crystal	space group	theory	result
Li2BaSrSb2	P-3m1	HISS	calculated band-gap energy 1.38 eV
orthorhombic Ba2PN3	Cmcm	HSE06	calculated lowest direct bandgap 2.621 eV